First-principles data

| compound | space group | functional | electron band mass [m_0] |
|---|---|---|---|
| LaScO3 | I4/mcm | r2SCAN | 0.84 |